{"compound": "YAg4SnSb2Te8", "space_group": "C2/m", "method": "r²SCAN", "net magnetic moment μ [μB per atom]": 0.00}